Relaxed structures from a DFT study of these cases, among others:
- the reaction Pb(acac)* + F* + Hacac(g) → Pb(acac)2* + HF(g) at a top Pb atom (originally bonded to 7 F) on β-PbF2(111)
- the reaction Pb(acac)2* → Pb vacancy + Pb(acac)2(g) at a top Pb atom (originally bonded to 7 F) on β-PbF2(111)
- the reaction Pb* + 2 F* → Pb vacancy + PbF2(g) at a top Pb atom (originally bonded to 7 F) on β-PbF2(111)
- the reaction Pb* + 2 F* + 2 Hacac(g) → Pb vacancy + Pb(acac)2(g) + 2 HF(g) at a top Pb atom (originally bonded to 7 F) on β-PbF2(111)
- the etch reaction PbF2(s) + 2 Hacac(g) → Pb(acac)2(g) + 2 HF(g) of bulk PbF2 (Fm-3m)
- the reaction Pb(acac)* + F* + Sn(acac)2(g) → Pb(acac)2* + SnF(acac)(g) at a top Pb atom (originally bonded to 7 F) on β-PbF2(111)
- the reaction Pb* + 2 F* + 2 Sn(acac)2(g) → Pb vacancy + Pb(acac)2(g) + 2 SnF(acac)(g) at a top Pb atom (originally bonded to 7 F) on β-PbF2(111)
- a top Pb atom (originally bonded to 7 F) carrying 1 acac (the surface has 1 F fewer) on β-PbF2(111)

They can include metastable forms and reference structures, such as a clean host or a free molecule. Learned potentials proposed many of the starting structures, and made any amorphous part.

A slab (C10F52H14O4Pb27), relaxed in r2SCAN+rVV10 with the first 18 atoms held:
107
Lattice="12.4969 0 0 6.2484 10.8226 0 0 0 27.5" pbc="T T F"
F 4.166 0.001 6.001
F 8.331 0.001 6
F 12.496 0.004 6
F 2.083 3.609 6.001
F 6.249 3.609 6
F 10.413 3.61 6.001
F 4.167 7.217 6
F 8.331 7.219 6
F 12.497 7.216 6.001
Pb 4.162 2.405 6.655
Pb 8.329 2.406 6.654
Pb 12.493 2.402 6.655
Pb 6.244 6.012 6.654
Pb 10.411 6.012 6.655
Pb 14.575 6.012 6.655
Pb 8.329 9.618 6.656
Pb 12.495 9.621 6.655
Pb 16.66 9.619 6.654
F 2.076 1.203 7.529
F 4.172 4.824 7.536
F 6.263 1.204 7.554
F 10.41 1.205 7.567
F 8.333 4.815 7.563
F 12.488 4.814 7.562
F 6.236 8.419 7.57
F 10.413 8.412 7.55
F 14.593 8.416 7.636
F 4.133 2.367 9.053
F 8.32 2.439 9.084
F 12.537 2.391 9.071
F 14.558 5.943 9.117
F 6.277 5.996 9.099
F 10.403 6.007 9.087
F 12.461 9.636 9.102
F 8.348 9.661 9.069
F 16.661 9.655 9.124
Pb 2.086 1.204 9.935
Pb 6.259 1.181 10.003
Pb 10.405 1.185 10.006
Pb 4.158 4.831 9.988
Pb 8.326 4.819 10.017
Pb 12.515 4.811 10.006
Pb 6.21 8.43 10.027
Pb 10.426 8.43 9.988
Pb 14.608 8.446 10.216
F 4.266 7.131 10.693
F 8.321 0.201 10.761
F 0.041 0.036 10.881
F 2.101 3.569 10.931
F 12.289 7.084 10.857
F 8.359 7.22 10.935
F 4.119 0.009 11.003
F 6.311 3.575 10.971
F 10.35 3.634 11.031
F 16.06 9.306 12.087
F 13.111 9.25 12.235
F 14.555 6.582 12.291
F 4.331 4.9 12.476
F 2.218 1.218 12.553
F 10.452 1.205 12.574
F 6.195 1.312 12.567
F 12.443 4.789 12.578
F 8.249 4.877 12.597
F 6.272 8.316 12.551
F 10.379 8.412 12.564
Pb 12.483 7.209 13.225
Pb 4.106 0.059 13.33
Pb 12.517 0.054 13.315
Pb 2.117 3.64 13.312
Pb 4.141 7.165 13.306
Pb 14.718 10.739 13.304
Pb 6.284 3.501 13.379
Pb 10.39 3.637 13.418
Pb 8.384 7.265 13.371
F 12.657 2.355 14.047
F 4.084 2.383 14.073
F 8.316 2.477 14.06
F 10.322 5.975 14.138
F 8.378 9.719 14.11
O 6.174 6.333 14.772
O 14.38 8.526 14.759
O 16.806 10.048 14.832
O 3.36 5.393 15.087
H 8.365 5.4 15.94
C 6.251 5.759 15.905
C 14.759 8.211 15.931
H 6.584 9.188 15.938
C 16.96 9.405 15.918
C 3.897 4.848 16.09
H 13.633 6.423 16.19
H 3.085 2.908 16.331
C 5.224 5.044 16.536
C 15.99 8.575 16.502
C 7.595 5.827 16.591
C 5.795 9.553 16.606
H 7.862 6.876 16.747
C 13.819 7.351 16.735
H 12.863 7.869 16.839
H 18.494 10.612 16.787
C 3.05 3.865 16.862
H 14.509 4.199 16.885
H 5.486 4.559 17.467
H 7.613 5.31 17.549
H 16.228 8.147 17.466
H 5.849 9.006 17.546
H 14.206 7.108 17.723
H 3.408 3.701 17.877

A slab (C10F52H14O4Pb27), relaxed in r2SCAN+rVV10 with the first 18 atoms held:
107
Lattice="12.4969 0 0 6.2484 10.8226 0 0 0 27.5" pbc="T T F"
F 4.166 0.001 6.001
F 8.331 0.001 6
F 12.496 0.004 6
F 2.083 3.609 6.001
F 6.249 3.609 6
F 10.413 3.61 6.001
F 4.167 7.217 6
F 8.331 7.219 6
F 12.497 7.216 6.001
Pb 4.162 2.405 6.655
Pb 8.329 2.406 6.654
Pb 12.493 2.402 6.655
Pb 6.244 6.012 6.654
Pb 10.411 6.012 6.655
Pb 14.575 6.012 6.655
Pb 8.329 9.618 6.656
Pb 12.495 9.621 6.655
Pb 16.66 9.619 6.654
F 2.076 1.202 7.529
F 4.174 4.824 7.535
F 6.264 1.203 7.555
F 10.41 1.204 7.567
F 8.333 4.814 7.564
F 12.488 4.815 7.561
F 6.236 8.42 7.572
F 10.414 8.412 7.551
F 14.593 8.418 7.639
F 4.134 2.366 9.053
F 8.321 2.438 9.086
F 12.536 2.391 9.07
F 14.559 5.939 9.115
F 6.276 5.996 9.099
F 10.405 6.006 9.088
F 12.462 9.635 9.102
F 8.349 9.66 9.07
F 16.659 9.653 9.126
Pb 2.085 1.202 9.934
Pb 6.26 1.181 10.001
Pb 10.405 1.185 10.007
Pb 4.159 4.831 9.987
Pb 8.326 4.82 10.017
Pb 12.515 4.811 10.002
Pb 6.21 8.428 10.029
Pb 10.429 8.429 9.987
Pb 14.61 8.449 10.212
F 4.264 7.128 10.695
F 8.322 0.193 10.756
F 0.041 0.035 10.884
F 2.101 3.568 10.931
F 12.297 7.084 10.853
F 8.359 7.219 10.935
F 4.118 0.01 11.001
F 6.315 3.572 10.971
F 10.347 3.63 11.031
F 16.058 9.3 12.091
F 13.113 9.245 12.239
F 14.555 6.553 12.311
F 4.338 4.901 12.476
F 2.212 1.215 12.551
F 10.449 1.201 12.576
F 6.199 1.307 12.568
F 12.433 4.785 12.574
F 8.254 4.873 12.6
F 6.273 8.311 12.555
F 10.38 8.412 12.563
Pb 12.481 7.205 13.226
Pb 4.106 0.062 13.326
Pb 12.518 0.057 13.317
Pb 2.117 3.652 13.304
Pb 4.14 7.161 13.313
Pb 14.718 10.737 13.306
Pb 6.287 3.496 13.378
Pb 10.388 3.638 13.416
Pb 8.385 7.267 13.371
F 12.658 2.357 14.043
F 4.082 2.386 14.058
F 8.313 2.468 14.065
F 10.324 5.974 14.144
F 8.38 9.717 14.108
O 6.178 6.336 14.777
O 14.372 8.524 14.765
O 16.807 10.035 14.845
O 3.368 5.388 15.098
H 8.375 5.381 15.925
C 6.264 5.751 15.903
C 14.753 8.195 15.931
H 6.582 9.136 15.915
C 16.961 9.375 15.92
C 3.912 4.836 16.094
H 13.62 6.41 16.177
H 3.078 2.904 16.325
C 5.241 5.028 16.532
C 15.988 8.548 16.501
C 7.612 5.813 16.581
C 5.805 9.494 16.598
H 7.886 6.861 16.733
C 13.812 7.332 16.731
H 12.857 7.852 16.845
H 18.517 10.546 16.803
C 3.064 3.855 16.868
H 14.53 4.206 16.909
H 5.509 4.53 17.455
H 7.634 5.297 17.538
H 16.229 8.105 17.458
H 5.862 8.924 17.524
H 14.202 7.079 17.715
H 3.434 3.676 17.876

A slab (C10F52H14O4Pb27), relaxed in r2SCAN+rVV10 with the first 18 atoms held:
107
Lattice="12.4969 0 0 6.2484 10.8226 0 0 0 27.5" pbc="T T F"
F 4.166 0.001 6.001
F 8.331 0.001 6
F 12.496 0.004 6
F 2.083 3.609 6.001
F 6.249 3.609 6
F 10.413 3.61 6.001
F 4.167 7.217 6
F 8.331 7.219 6
F 12.497 7.216 6.001
Pb 4.162 2.405 6.655
Pb 8.329 2.406 6.654
Pb 12.493 2.402 6.655
Pb 6.244 6.012 6.654
Pb 10.411 6.012 6.655
Pb 14.575 6.012 6.655
Pb 8.329 9.618 6.656
Pb 12.495 9.621 6.655
Pb 16.66 9.619 6.654
F 2.075 1.203 7.523
F 4.175 4.823 7.513
F 10.411 8.415 7.547
F 6.265 1.203 7.552
F 10.406 1.197 7.553
F 8.334 4.816 7.645
F 12.488 4.816 7.551
F 6.236 8.417 7.57
F 14.592 8.422 7.636
F 4.127 2.371 9.042
F 8.328 2.434 9.125
F 12.527 2.399 9.051
F 6.282 5.997 9.118
F 10.408 6.013 9.123
F 14.566 6.012 9.076
F 12.516 9.606 9.086
F 16.616 9.603 9.097
F 8.335 9.661 9.06
Pb 2.076 1.208 9.935
Pb 4.159 4.821 9.939
Pb 6.274 1.182 10.006
Pb 10.385 1.179 9.984
Pb 12.509 4.82 9.976
Pb 6.21 8.411 10.002
Pb 10.419 8.426 9.987
Pb 14.609 8.443 10.115
Pb 8.314 4.835 10.215
F 8.318 0.122 10.772
F 4.246 7.112 10.758
F 0.04 0.043 10.898
F 6.089 3.516 10.875
F 10.634 3.474 10.946
F 2.08 3.57 10.925
F 12.362 7.125 10.869
F 8.332 7.44 10.872
F 4.101 0.026 10.993
F 6.823 5.707 12.226
F 16.023 9.273 12.187
F 8.335 3.133 12.315
F 13.096 9.244 12.302
F 9.808 5.654 12.355
F 2.185 1.217 12.548
F 4.223 4.754 12.471
F 14.519 6.557 12.482
F 10.454 1.238 12.576
F 6.137 1.311 12.561
F 12.428 4.756 12.597
F 6.321 8.446 12.585
F 10.355 8.486 12.562
Pb 6.188 3.599 13.218
Pb 10.474 3.57 13.228
Pb 12.442 7.234 13.165
Pb 0.04 0.07 13.322
Pb 4.094 0.072 13.325
Pb 2.113 3.648 13.316
Pb 4.23 7.079 13.251
Pb 8.252 7.298 13.259
Pb 14.697 10.701 13.259
F 12.614 2.373 14.039
F 4.062 2.406 14.058
F 8.342 9.748 14.113
O 14.233 8.629 14.749
O 16.712 10.134 14.857
O 6.142 6.441 14.95
O 3.398 5.369 15.075
C 14.677 8.211 15.865
H 6.495 9.154 15.898
C 16.875 9.421 15.892
H 13.631 6.362 16.003
C 3.876 4.863 16.129
C 6.177 5.889 16.089
H 3.123 2.896 16.31
H 8.285 5.57 16.284
C 15.918 8.544 16.43
C 13.791 7.252 16.618
C 5.718 9.522 16.577
C 5.147 5.137 16.675
C 3.017 3.847 16.843
H 14.464 4.14 16.795
H 12.82 7.723 16.79
H 18.44 10.57 16.786
C 7.473 6.033 16.855
H 7.712 7.095 16.944
H 16.186 8.033 17.344
H 5.763 8.947 17.501
H 5.37 4.673 17.627
H 14.217 6.941 17.571
H 7.442 5.583 17.846
H 3.312 3.693 17.88

A slab (C10F52H14O4Pb27), relaxed in r2SCAN+rVV10 with the first 18 atoms held:
107
Lattice="12.4969 0 0 6.2484 10.8226 0 0 0 27.5" pbc="T T F"
F 4.166 0.001 6.001
F 8.331 0.001 6
F 12.496 0.004 6
F 2.083 3.609 6.001
F 6.249 3.609 6
F 10.413 3.61 6.001
F 4.167 7.217 6
F 8.331 7.219 6
F 12.497 7.216 6.001
Pb 4.162 2.405 6.655
Pb 8.329 2.406 6.654
Pb 12.493 2.402 6.655
Pb 6.244 6.012 6.654
Pb 10.411 6.012 6.655
Pb 14.575 6.012 6.655
Pb 8.329 9.618 6.656
Pb 12.495 9.621 6.655
Pb 16.66 9.619 6.654
F 2.071 1.213 7.547
F 6.256 1.208 7.539
F 6.239 8.418 7.524
F 14.591 8.413 7.55
F 10.419 1.209 7.581
F 4.164 4.82 7.552
F 8.337 4.805 7.567
F 12.493 4.808 7.571
F 10.41 8.411 7.552
F 4.165 2.378 9.088
F 8.337 2.384 9.119
F 12.487 2.4 9.123
F 6.28 6.007 9.113
F 10.416 6.031 9.097
F 14.55 6.016 9.122
F 8.34 9.634 9.082
F 12.477 9.624 9.083
F 16.657 9.651 9.11
Pb 2.077 1.207 9.993
Pb 6.248 1.201 9.983
Pb 10.419 1.189 10.049
Pb 4.168 4.827 10.034
Pb 8.333 4.824 10.038
Pb 12.491 4.822 10.041
Pb 6.225 8.418 10.003
Pb 10.402 8.41 9.995
Pb 14.604 8.403 10.026
F 4.176 7.214 10.738
F 0.031 0.018 10.907
F 2.073 3.593 10.895
F 6.253 3.59 10.872
F 8.406 7.186 10.94
F 12.4 7.209 10.944
F 14.547 10.818 10.917
F 10.42 3.682 10.999
F 10.408 10.819 10.969
F 6.46 8.385 12.41
F 2.103 1.233 12.524
F 6.257 1.211 12.505
F 4.148 4.792 12.504
F 14.46 8.195 12.472
F 10.367 1.409 12.552
F 8.181 4.878 12.557
F 12.571 4.86 12.572
F 10.411 8.361 12.569
F 16.664 9.641 12.655
Pb 14.623 10.793 13.329
Pb 4.171 0.046 13.375
Pb 2.116 3.536 13.363
Pb 6.265 3.543 13.357
Pb 10.442 3.594 13.439
Pb 8.345 7.258 13.435
Pb 12.382 7.266 13.4
Pb 16.622 7.396 13.432
Pb 6.253 10.694 13.357
F 12.48 9.623 13.985
F 8.387 9.652 14.012
F 8.296 2.421 14.146
F 12.487 2.474 14.136
F 4.146 2.388 14.203
F 10.391 6.086 14.153
O 6.161 5.841 14.732
O 14.938 5.88 14.793
O 5.772 8.643 14.997
O 15.309 8.78 15.114
H 13.037 4.327 15.869
C 14.315 6.05 15.889
C 5.899 5.871 15.977
C 14.534 8.554 16.088
H 5.049 3.932 16.222
C 5.696 8.354 16.227
H 13.242 10.219 16.239
H 6.78 4.007 16.542
C 13.755 4.81 16.541
C 14.077 7.287 16.506
H 14.567 4.096 16.701
C 5.835 4.54 16.683
C 5.68 7.038 16.727
C 14.035 9.762 16.84
H 17.3 10.163 16.886
H 14.836 10.494 16.948
H 6.546 10.087 17.11
C 5.622 9.508 17.189
H 13.477 7.268 17.406
H 13.264 5.013 17.49
H 5.632 4.632 17.748
H 5.525 6.917 17.791
H 13.624 9.513 17.817
H 5.484 9.198 18.224

A molecule (C10H14O4Pb), relaxed in r2SCAN+rVV10:
29
C10H14O4Pb
Pb -0.465 0.515 2.604
O 1.749 1.154 2.1
C 2.23 1.251 0.936
C 3.724 1.107 0.827
C 1.486 1.491 -0.235
C 0.111 1.727 -0.299
C -0.508 2.109 -1.615
O -0.715 1.66 0.673
H 4.202 1.784 1.537
H 4.099 1.301 -0.176
H 3.996 0.092 1.125
H 2.038 1.571 -1.162
H 0.224 2.196 -2.415
H -1.037 3.056 -1.498
H -1.253 1.356 -1.881
O -2.422 -0.409 1.664
C -2.492 -0.961 0.53
C -3.851 -0.965 -0.117
C -1.418 -1.568 -0.149
C -0.119 -1.719 0.343
C 0.877 -2.518 -0.451
O 0.338 -1.244 1.436
H -4.585 -1.352 0.591
H -3.883 -1.547 -1.036
H -4.133 0.068 -0.334
H -1.633 -2.021 -1.106
H 0.45 -2.944 -1.356
H 1.274 -3.318 0.177
H 1.715 -1.869 -0.712
